Relaxed structures from a DFT study of Ga on Hf's site near the interface of amorphous HfO2 on amorphous InGaZnO4

They can include metastable forms and reference structures, such as a clean host or a free molecule. Learned potentials proposed many of the starting structures, and made any amorphous part.

A periodic cell (Ga21Hf39In20O160Zn20, charge +1), relaxed in r2SCAN:
260
Lattice="11 0 0 0 11 0 0 0 26.3517" pbc="T T T"
O 7.981 1.621 0.157
O 6.031 8.316 0.19
In 1.739 9.303 0.329
O 5.017 0.262 0.425
O 4.377 5.743 0.458
Ga 0.857 4.381 0.674
O 3.466 8.294 0.672
O 10.342 5.634 0.918
Zn 5.162 2.16 1.041
In 9.74 2.171 1.042
O 0.142 8.026 1.119
O 7.651 9.897 1.312
Zn 6.944 7.498 1.737
Zn 7.264 0.714 1.796
O 7.191 5.451 1.777
In 4.903 9.636 1.751
O 0.723 10.357 1.844
In 9.662 9.624 1.891
In 1.896 1.067 1.954
O 0.688 2.853 1.953
O 1.819 5.398 1.956
O 3.598 2.229 2.218
In 3.648 6.652 2.235
Ga 8.995 5.56 2.333
O 8.761 7.543 2.361
O 6.485 2.408 2.481
Ga 0.631 6.807 2.453
O 9.252 0.823 2.68
O 9.208 3.698 2.745
O 5.337 7.831 2.842
O 3.22 10.475 2.789
Zn 2.939 3.859 2.912
Zn 6.185 4.235 2.976
O 1.973 7.88 3.069
O 5.891 10.876 3.3
O 4.493 4.94 3.475
Ga 1.626 9.656 3.594
Zn 4.295 0.974 3.682
O 10.462 5.989 3.659
Zn 8.07 2.423 3.846
In 0.09 3.89 3.834
O 10.36 9.334 3.939
O 1.242 0.642 4.096
In 10.204 0.419 4.627
O 1.984 4.066 4.589
O 7.678 6.063 4.558
In 9.134 7.676 4.569
In 5.781 7.281 4.816
Ga 6.845 10.458 4.786
O 3.649 6.865 4.946
O 6.748 3.349 5.036
O 7.309 8.736 4.984
O 8.165 0.755 5.22
O 10.264 2.634 5.235
O 3.75 1.757 5.358
O 2.085 9.467 5.435
In 3.65 4.86 5.57
Ga 7.268 4.874 5.905
In 2.041 0.66 6.098
Zn 5.419 2.213 6.073
Ga 2.998 8.044 6.146
O 5.963 0.131 6.283
O 5.638 5.666 6.325
O 9.929 7.555 6.512
O 10.982 10.769 6.51
O 4.777 8.49 6.703
Zn 0.4 8.831 6.811
Ga 10.655 3.081 6.977
Ga 7.734 1.006 7.087
O 0.084 4.8 7.447
O 8.344 4.92 7.403
O 1.836 7.466 7.428
Ga 4.894 10.176 7.447
O 1.018 1.945 7.628
O 3.29 4.521 7.587
Ga 9.765 6.126 7.615
O 6.463 2.274 7.7
O 3.152 10.736 7.702
O 9.198 2.192 7.776
Zn 5.55 6.993 7.762
O 8.462 10.612 8.049
Zn 1.751 5.637 8.12
In 10.4 0.415 8.451
O 7.21 7.283 8.691
In 7.803 3.482 8.928
O 0.597 9.557 8.851
O 5.76 10.43 9.022
Zn 2.026 2.284 9.195
Ga 4.205 4.538 9.278
O 4.515 6.447 9.281
In 7.564 9.21 9.256
Ga 2.387 10.008 9.254
Zn 5.504 1.402 9.447
O 10.264 6.693 9.354
O 3.939 2.683 9.561
O 6.105 4.483 10.021
O 3.647 8.905 9.994
O 2.408 5.397 10.128
Ga 10.9 8.358 10.092
O 2.161 0.47 10.297
O 7.185 1.962 10.273
O 10.105 0.943 10.419
O 9.01 3.979 10.605
In 6.345 6.6 10.561
Ga 3.159 7.146 10.558
O 9.268 9.056 10.607
Ga 9.636 5.699 10.798
O 1.346 2.759 10.973
O 1.398 7.901 11.083
O 6.483 8.778 11.087
Ga 4.915 9.844 11.102
O 5.068 0.667 11.308
In 8.317 0.648 11.357
Zn 0.655 0.587 11.572
In 3.398 1.833 11.588
O 8.188 6.445 11.634
Zn 6.796 3.35 11.702
Ga 1.714 4.415 11.661
O 0 5.207 11.923
O 4.559 6.741 11.899
O 3.502 3.908 12.162
In 9.884 3.22 12.449
In 8.583 8.443 12.558
O 0.266 9.921 12.56
O 4.215 9.399 12.769
O 7.94 2.16 12.888
Ga 4.492 5.208 12.889
Ga 1.052 8.301 12.968
O 8.075 10.497 13.022
O 10.768 1.528 13.2
O 6.22 4.526 13.16
O 2.635 0.984 13.323
O 2.01 6.651 13.438
O 10.385 7.464 13.382
Zn 5.508 8.218 13.439
O 1.158 3.887 13.603
Zn 7.782 5.796 13.747
O 7.215 7.624 13.858
O 9.384 4.581 14.006
Zn 10.259 10.693 13.95
Hf 0.219 5.701 14.142
Zn 3.276 10.293 14.148
Hf 1.418 2.085 14.461
Hf 7.428 0.957 14.609
O 4.273 5.479 14.721
O 1.854 8.82 14.726
O 5.658 2.233 15.044
Hf 3.002 7.093 15.244
O 4.72 8.184 15.29
Hf 5.695 4.208 15.392
O 8.957 10.851 15.391
O 0.661 0.279 15.517
O 8.431 2.332 15.728
O 7.356 5.195 15.733
O 6.084 10.802 15.687
O 2.876 2.578 15.832
O 1.658 5.62 15.831
O 0.088 2.756 15.945
O 10.211 5.977 15.942
O 3.327 10.706 16.056
Hf 9.209 4.226 16.216
Hf 4.527 1.227 16.491
Hf 9.996 1.108 16.584
Hf 5.891 8.995 16.705
Hf 1.322 9.698 16.693
O 7.568 7.999 16.898
O 2.444 7.812 17.11
O 10.84 8.211 17.143
O 5.381 4.237 17.322
Hf 1.765 3.299 17.465
Hf 0.634 6.368 17.455
O 10.892 4.291 17.683
O 10.476 10.546 17.823
O 5.14 7.359 17.865
O 5.866 1.449 17.998
O 8.325 4.545 18.002
Hf 6.78 6.043 18.112
Hf 9.061 8.701 18.119
O 3.481 2.233 18.239
O 9.332 1.916 18.319
O 5.096 9.888 18.424
O 2.228 10.182 18.368
O 7.958 10.334 18.526
O 1.047 1.916 18.647
O 2.137 5.076 18.556
Hf 3.622 8.424 18.935
Hf 5.217 3.186 19.135
O 8.152 7.126 19.181
Hf 9.822 3.713 19.328
O 10.613 6.078 19.351
Hf 2.587 0.805 19.635
O 1.714 7.672 19.594
Hf 6.298 0.212 19.666
Hf 9.654 0.335 19.657
O 5.864 5.237 19.674
O 9.994 8.918 20.012
O 6.84 2.465 20.149
O 4.571 1.235 20.339
Hf 1.396 5.664 20.363
O 0.519 0.099 20.614
O 8.692 4.722 20.636
O 4.263 7.512 20.596
O 3.02 9.865 20.588
O 0.459 3.94 20.723
O 9.702 2.115 20.764
O 4.152 3.797 20.779
O 8.039 0.124 20.886
Hf 9.262 6.68 20.911
Hf 0.94 9.036 20.859
O 5.9 9.825 21.282
O 2.305 1.891 21.366
Hf 4.682 5.681 21.564
Hf 7.509 3.446 21.742
O 0.177 7.074 21.728
Hf 0.409 2.1 21.837
O 7.84 7.783 21.83
O 2.536 5.916 21.987
Hf 4.178 9.198 22.235
Hf 4.134 2.305 22.323
O 6.523 5.159 22.274
Hf 7.707 9.73 22.345
O 2.059 8.704 22.569
O 9.71 9.78 22.793
O 4.277 0.2 22.885
O 6.117 2.439 22.931
O 8.991 5.738 22.926
O 5.022 7.364 23.04
O 8.74 2.805 23.237
O 4.114 4.267 23.217
O 0.666 0.743 23.444
Hf 1.535 6.962 23.423
O 0.453 3.317 23.464
Hf 7.223 6.694 23.542
O 7.595 0.291 23.893
O 7.092 8.722 24.082
Hf 9.769 4.357 24.201
O 3.209 2.035 24.251
Hf 10.575 10.308 24.437
O 3.943 9.279 24.514
O 0.081 6.027 24.586
Hf 7.241 2.26 24.748
O 2.929 6.358 24.719
O 6.528 0.107 24.931
Hf 4.102 0.239 24.92
O 5.812 5.843 24.852
O 0.681 8.629 24.888
Hf 1.193 2.049 24.978
Hf 3.997 4.403 25.181
O 8.095 4.025 25.281
Hf 4.552 7.447 25.305
O 8.333 6.659 25.38
O 5.472 3.023 25.691
O 9.305 9.258 25.765
Ga 7.375 9.459 25.81
O 10.733 0.817 25.868
O 10.698 3.393 25.883
Hf 10.13 7.257 25.862
O 2.313 0.32 26.017
O 2.248 3.682 25.988
Zn 6.961 5.216 26.265

A periodic cell (Ga21Hf39In20O160Zn20, charge +1), relaxed in HSE06:
260
Lattice="11 0 0 0 11 0 0 0 26.3517" pbc="T T T"
O 6.036 8.384 0.207
In 1.683 9.313 0.248
O 5.161 0.347 0.265
O 7.875 1.734 0.279
O 4.34 5.78 0.442
O 3.458 8.364 0.647
Ga 0.834 4.386 0.673
O 10.337 5.605 0.866
Zn 5.172 2.375 1.004
In 9.717 2.182 1.06
O 0.141 7.996 1.152
O 7.667 10.028 1.27
Zn 6.861 7.268 1.605
O 7.168 5.287 1.7
In 9.629 9.532 1.847
In 5.012 9.566 1.77
In 1.864 1.078 1.895
O 0.666 2.867 1.947
O 0.775 10.302 1.887
Zn 7.316 0.79 1.979
O 1.8 5.407 1.973
O 3.529 2.272 2.064
Ga 8.989 5.533 2.231
In 3.632 6.63 2.207
O 8.661 7.454 2.28
Ga 0.659 6.842 2.497
O 6.193 2.289 2.631
O 3.367 10.58 2.623
O 9.205 3.72 2.746
O 9.252 0.926 2.767
O 5.339 7.733 2.811
Zn 2.952 3.854 2.911
Zn 6.272 4.17 3.107
O 2.042 7.886 3.074
O 5.959 10.75 3.316
Zn 4.521 1.164 3.523
O 4.519 4.901 3.503
Ga 1.911 9.709 3.487
O 10.454 6.006 3.63
In 0.097 3.92 3.807
O 10.103 9.28 3.889
O 1.28 0.614 4.062
Zn 8.371 2.424 4.092
O 7.623 5.976 4.535
In 9.046 7.591 4.54
In 10.264 0.265 4.603
O 1.972 4.043 4.578
In 5.747 7.184 4.787
Ga 6.882 10.364 4.826
O 3.648 6.824 4.966
O 7.242 8.622 5.043
O 6.867 3.287 5.053
O 10.226 2.646 5.189
O 8.236 0.62 5.287
O 3.833 1.776 5.269
O 2.35 9.555 5.3
In 3.63 4.826 5.567
Ga 7.267 4.838 5.939
In 2.145 0.636 6.025
Zn 5.486 2.144 6.063
Ga 3.009 8.062 6.111
O 5.99 0.076 6.293
O 5.631 5.6 6.335
O 9.87 7.472 6.484
O 0.066 10.659 6.48
O 4.761 8.442 6.744
Ga 10.661 3.038 6.947
Zn 0.314 8.742 6.868
Ga 7.76 0.92 7.119
O 1.788 7.462 7.32
O 0.075 4.758 7.432
O 8.335 4.871 7.432
O 1.04 1.898 7.546
Ga 4.909 10.127 7.452
O 3.273 4.523 7.577
Ga 9.754 6.073 7.622
O 6.508 2.212 7.704
O 3.175 10.724 7.693
O 9.231 2.137 7.768
Zn 5.556 6.954 7.762
Zn 1.738 5.637 8.093
O 8.506 10.542 8.075
In 10.439 0.363 8.411
O 7.199 7.258 8.713
In 7.819 3.424 8.944
O 0.602 9.508 8.861
O 5.788 10.398 9.011
Zn 2.036 2.254 9.135
Ga 2.392 9.997 9.236
Ga 4.197 4.526 9.268
O 4.513 6.419 9.288
In 7.569 9.171 9.281
Zn 5.51 1.371 9.448
O 10.26 6.659 9.352
O 3.943 2.675 9.528
O 6.112 4.459 10.012
O 3.634 8.893 9.996
O 2.385 5.407 10.104
Ga 10.902 8.324 10.115
O 2.144 0.465 10.253
O 7.188 1.929 10.29
O 10.112 0.88 10.372
O 9.013 3.949 10.617
In 6.332 6.575 10.566
Ga 3.158 7.131 10.568
O 9.27 8.998 10.623
Ga 9.618 5.678 10.798
O 1.364 2.752 10.918
O 1.399 7.887 11.096
O 6.47 8.757 11.086
Ga 4.907 9.823 11.106
O 5.014 0.65 11.274
In 8.363 0.664 11.37
Zn 0.653 0.595 11.549
In 3.372 1.839 11.551
Ga 1.694 4.401 11.621
O 8.171 6.418 11.631
Zn 6.777 3.344 11.7
O 10.992 5.198 11.915
O 4.546 6.724 11.893
O 3.483 3.913 12.128
In 9.859 3.24 12.49
In 8.58 8.435 12.561
O 0.286 9.936 12.562
O 4.223 9.404 12.78
O 7.937 2.162 12.891
Ga 4.457 5.202 12.895
Ga 1.048 8.314 12.975
O 8.097 10.501 13.01
O 10.777 1.555 13.178
O 6.18 4.513 13.162
O 2.636 1.014 13.303
O 10.385 7.471 13.365
O 2.003 6.68 13.46
Zn 5.509 8.233 13.472
O 1.162 3.9 13.589
Zn 7.75 5.792 13.73
O 7.219 7.629 13.843
Zn 10.274 10.719 13.944
O 9.384 4.603 14.004
Hf 0.225 5.712 14.135
Zn 3.264 10.319 14.137
Hf 1.432 2.107 14.46
Hf 7.43 0.968 14.624
O 4.252 5.495 14.721
O 1.843 8.842 14.741
O 5.66 2.25 15.083
Hf 2.987 7.12 15.264
O 4.712 8.193 15.312
Hf 5.671 4.227 15.405
O 8.965 10.884 15.385
O 0.663 0.304 15.508
O 8.444 2.355 15.713
O 7.343 5.191 15.69
O 6.093 10.823 15.714
O 2.878 2.599 15.842
O 1.646 5.648 15.837
O 0.108 2.781 15.94
O 10.204 5.999 15.923
O 3.342 10.73 16.046
Hf 9.183 4.263 16.207
Hf 4.527 1.244 16.521
Hf 10.004 1.148 16.572
Hf 5.852 9.022 16.745
Hf 1.305 9.721 16.699
O 7.523 8.024 16.938
O 2.408 7.846 17.128
O 10.81 8.24 17.145
O 5.393 4.284 17.345
Hf 1.756 3.334 17.47
Hf 0.599 6.39 17.45
O 10.875 4.322 17.666
O 10.469 10.584 17.812
O 5.097 7.399 17.895
O 5.861 1.474 18.039
O 8.303 4.607 17.982
Hf 9.042 8.733 18.138
Hf 6.74 6.092 18.152
O 9.329 1.961 18.294
O 3.478 2.272 18.25
O 2.243 10.237 18.346
O 5.092 9.919 18.472
O 2.096 5.125 18.56
O 7.956 10.378 18.56
O 1.046 1.955 18.652
Hf 3.556 8.484 18.964
Hf 5.215 3.202 19.146
O 8.113 7.171 19.215
Hf 9.809 3.76 19.315
O 10.578 6.108 19.344
Hf 9.656 0.385 19.635
Hf 6.306 0.231 19.721
Hf 2.565 0.832 19.656
O 5.826 5.285 19.706
O 1.674 7.74 19.653
O 9.979 8.944 19.983
O 6.812 2.491 20.212
O 4.553 1.262 20.355
Hf 1.367 5.731 20.374
O 0.512 0.144 20.61
O 8.637 4.74 20.597
O 4.257 7.583 20.625
O 3.002 9.903 20.587
O 9.711 2.161 20.721
O 0.425 3.998 20.728
O 4.157 3.81 20.789
O 8.082 0.16 20.92
Hf 9.235 6.691 20.918
Hf 0.844 9.094 20.954
O 2.282 1.928 21.395
O 5.968 9.887 21.375
Hf 4.672 5.708 21.573
O 0.159 7.057 21.737
Hf 0.377 2.174 21.845
Hf 7.517 3.491 21.778
O 7.882 7.839 21.893
O 2.538 5.945 21.981
Hf 4.202 9.176 22.188
Hf 4.132 2.327 22.301
O 6.499 5.168 22.309
Hf 7.853 9.798 22.409
O 2.063 8.718 22.567
O 9.916 9.602 22.649
O 4.198 0.215 22.837
O 8.954 5.692 22.863
O 6.171 2.33 23.004
O 5.048 7.372 23.037
O 8.808 2.787 23.184
O 4.132 4.268 23.202
Hf 1.515 7.007 23.42
O 0.514 0.809 23.473
O 0.457 3.377 23.472
Hf 7.218 6.724 23.556
O 8.318 0.166 24.128
O 7.069 8.811 24.113
O 3.154 2.057 24.219
Hf 9.755 4.402 24.198
Hf 10.272 10.451 24.415
O 3.898 9.266 24.453
O 0.096 6.023 24.562
Hf 7.397 2.069 24.682
O 2.937 6.385 24.697
Hf 3.956 0.225 24.8
O 5.82 5.914 24.887
O 0.599 8.653 24.89
Hf 1.136 2.076 24.98
Hf 3.936 4.455 25.148
O 8.073 3.924 25.18
O 8.405 6.605 25.271
Hf 4.546 7.483 25.304
O 6.006 0.19 25.435
O 5.494 3.185 25.702
Hf 10.154 7.253 25.846
Ga 7.411 9.535 25.804
O 10.662 3.381 25.879
O 9.31 9.196 25.868
O 2.307 0.356 26.048
O 10.745 0.825 25.963
O 2.207 3.723 25.957
Zn 6.778 4.867 26.219

A periodic cell (Ga21Hf39In20O160Zn20, charge -1), relaxed in HSE06:
260
Lattice="11 0 0 0 11 0 0 0 26.3517" pbc="T T T"
O 8.041 1.547 0.095
O 6.024 8.418 0.103
In 1.672 9.394 0.241
O 4.263 5.85 0.452
O 4.987 0.34 0.657
Ga 0.801 4.352 0.705
O 3.393 8.376 0.68
O 10.356 5.646 0.907
In 9.746 2.098 1.059
Zn 4.997 2.246 1.132
O 0.098 8.052 1.125
O 7.655 9.952 1.245
Zn 6.882 7.382 1.516
Zn 7.068 0.729 1.627
O 7.165 5.371 1.62
In 4.863 9.624 1.786
In 9.607 9.616 1.857
O 0.705 10.342 1.872
In 1.892 1.04 1.965
O 0.667 2.833 1.991
O 1.772 5.384 1.984
Ga 8.946 5.536 2.24
In 3.558 6.696 2.216
O 8.662 7.49 2.303
O 3.518 2.23 2.382
Ga 0.561 6.799 2.42
O 6.468 2.416 2.478
O 9.231 0.856 2.718
O 9.185 3.703 2.721
O 5.325 7.778 2.759
Zn 6.159 4.259 2.917
O 3.193 10.436 2.862
Zn 2.868 3.9 2.954
O 1.905 7.837 3.103
O 5.86 10.837 3.355
O 4.473 4.955 3.482
O 10.397 5.987 3.632
Ga 1.606 9.63 3.577
Zn 4.254 0.913 3.745
Zn 8.023 2.357 3.769
In 0.034 3.9 3.835
O 10.229 9.314 3.911
O 1.206 0.597 4.125
O 7.612 6.001 4.507
In 9.064 7.628 4.508
In 10.175 0.392 4.611
O 1.918 4.121 4.637
In 5.758 7.217 4.721
Ga 6.838 10.41 4.804
O 3.648 6.889 4.948
O 7.249 8.67 5
O 6.751 3.279 5.066
O 10.268 2.623 5.238
O 8.16 0.689 5.252
O 3.719 1.683 5.436
O 2.006 9.421 5.446
In 3.615 4.892 5.559
Ga 7.232 4.832 5.88
In 1.994 0.613 6.108
Zn 5.412 2.175 6.076
Ga 2.979 8.044 6.16
O 5.964 0.101 6.303
O 5.617 5.654 6.298
O 9.89 7.501 6.459
O 10.934 10.746 6.514
O 4.727 8.494 6.733
Zn 0.357 8.794 6.757
Ga 10.638 3.046 6.976
Ga 7.718 0.981 7.09
O 8.302 4.909 7.389
O 1.8 7.428 7.408
O 0.048 4.763 7.466
Ga 4.87 10.172 7.455
O 0.989 1.907 7.644
O 3.283 4.508 7.568
Ga 9.739 6.096 7.588
O 6.454 2.241 7.722
Zn 5.546 6.99 7.726
O 3.119 10.701 7.713
O 9.179 2.178 7.788
Zn 1.728 5.605 8.098
O 8.439 10.607 8.088
In 10.377 0.386 8.449
O 7.17 7.297 8.703
In 7.779 3.47 8.92
O 0.593 9.544 8.852
O 5.742 10.423 9.02
Zn 2.033 2.261 9.184
O 4.48 6.456 9.239
Ga 4.194 4.548 9.256
O 10.223 6.667 9.335
In 7.531 9.21 9.267
Ga 2.375 10.002 9.279
Zn 5.487 1.378 9.461
O 3.932 2.694 9.571
O 6.091 4.509 9.986
O 2.394 5.379 10.109
Ga 10.886 8.324 10.057
O 3.616 8.922 10.083
O 2.151 0.474 10.3
O 7.145 1.987 10.298
O 10.072 0.912 10.411
Ga 3.142 7.127 10.539
O 8.982 3.968 10.618
In 6.301 6.619 10.557
O 9.265 9.021 10.589
Ga 9.61 5.689 10.795
O 1.352 2.752 10.968
O 1.371 7.878 11.061
O 6.477 8.776 11.082
Ga 4.909 9.813 11.189
O 5.017 0.645 11.314
In 8.297 0.698 11.369
Zn 0.636 0.626 11.559
In 3.385 1.852 11.589
Ga 1.705 4.408 11.643
O 8.16 6.438 11.619
Zn 6.779 3.398 11.695
O 4.518 6.722 11.837
O 10.996 5.203 11.904
O 3.48 3.921 12.185
In 9.86 3.248 12.478
In 8.584 8.458 12.519
O 0.291 9.946 12.557
O 7.925 2.188 12.894
Ga 4.451 5.254 12.897
O 4.312 9.425 12.903
Ga 1.054 8.316 12.95
O 7.991 10.509 12.977
O 6.172 4.546 13.149
O 10.776 1.572 13.196
O 2.636 1.034 13.336
O 2.029 6.718 13.445
O 10.393 7.486 13.355
O 1.167 3.922 13.612
Zn 7.759 5.802 13.724
Zn 5.629 8.408 13.747
O 7.295 7.654 13.865
O 9.407 4.618 13.988
Zn 10.303 10.721 13.953
Hf 0.252 5.74 14.136
Zn 3.261 10.355 14.188
Hf 1.426 2.13 14.487
Hf 7.38 0.965 14.601
O 4.287 5.564 14.725
O 1.867 8.874 14.741
O 5.618 2.259 15.098
Hf 3.037 7.201 15.283
O 8.927 10.874 15.322
Hf 5.66 4.239 15.415
O 0.635 0.311 15.504
O 4.768 8.254 15.498
O 7.363 5.138 15.643
O 8.408 2.344 15.69
O 6.055 10.831 15.729
O 1.679 5.72 15.81
O 2.861 2.624 15.882
O 0.062 2.785 15.93
O 10.229 5.981 15.924
O 3.254 10.797 16.09
Hf 9.203 4.251 16.184
Hf 9.951 1.146 16.519
Hf 4.531 1.235 16.571
Hf 1.321 9.741 16.724
O 7.56 7.795 16.917
Hf 6.024 9.089 16.976
O 10.828 8.232 17.114
O 2.433 7.869 17.156
O 5.415 4.331 17.357
Hf 0.633 6.396 17.443
Hf 1.773 3.308 17.528
O 10.911 4.311 17.677
O 10.384 10.569 17.74
O 5.91 1.528 18.05
O 8.329 4.585 17.956
O 5.194 7.507 18.055
Hf 9.032 8.652 18.111
Hf 6.781 6.09 18.157
O 9.316 1.917 18.267
O 3.496 2.273 18.297
O 7.577 10.063 18.259
O 2.164 10.244 18.414
O 4.945 10.06 18.496
O 2.13 5.121 18.557
O 1.029 1.917 18.679
Hf 3.559 8.522 19.048
Hf 5.259 3.241 19.202
O 8.166 7.142 19.246
Hf 9.83 3.694 19.291
O 10.614 6.158 19.316
Hf 9.891 0.37 19.612
Hf 6.32 0.251 19.686
Hf 2.619 0.823 19.733
O 5.844 5.296 19.725
O 1.702 7.755 19.709
O 10.025 9.094 19.882
O 6.865 2.544 20.251
O 4.611 1.281 20.393
Hf 1.394 5.753 20.373
O 8.658 4.695 20.538
O 8.184 0.043 20.643
O 3.066 9.94 20.645
O 0.637 0.154 20.657
O 9.838 2.108 20.672
O 0.412 4.039 20.733
O 4.282 7.612 20.692
O 4.195 3.826 20.828
Hf 9.271 6.583 20.936
Hf 0.825 9.106 21.045
O 2.323 1.99 21.427
O 6.05 9.932 21.404
Hf 4.668 5.734 21.608
O 0.169 7.015 21.733
Hf 7.537 3.58 21.837
O 7.962 7.788 21.84
Hf 0.411 2.242 21.911
O 2.547 5.927 21.987
O 6.496 5.238 22.314
Hf 4.242 9.258 22.296
Hf 7.967 9.745 22.27
Hf 4.181 2.333 22.379
O 10.176 9.503 22.505
O 2.123 8.693 22.599
O 8.933 5.606 22.84
O 4.236 0.258 22.915
O 6.25 2.374 22.989
O 8.987 2.798 23.046
O 5.075 7.428 23.11
O 4.168 4.277 23.241
Hf 1.52 6.985 23.44
O 0.662 0.818 23.454
O 0.552 3.407 23.543
Hf 7.227 6.745 23.596
O 8.647 0.191 23.73
O 7.277 8.804 23.998
Hf 9.763 4.372 24.232
O 3.305 2.093 24.345
Hf 10.419 10.404 24.319
Hf 7.576 1.8 24.504
O 3.985 9.335 24.541
O 0.069 6.04 24.566
O 2.917 6.374 24.688
O 6.333 0.173 24.896
O 5.841 5.919 24.925
O 0.647 8.636 24.877
Hf 4.263 0.273 24.98
Hf 1.246 2.028 25.023
O 8.038 3.791 25.058
Hf 3.922 4.434 25.205
O 8.437 6.521 25.265
Hf 4.528 7.467 25.342
O 9.288 9.248 25.732
Ga 7.32 9.655 25.7
Hf 10.134 7.313 25.824
O 10.832 0.755 25.896
O 10.659 3.339 25.915
O 5.374 3.275 25.959
O 2.203 3.698 26.036
O 2.395 0.404 26.128
Zn 6.798 4.719 26.175
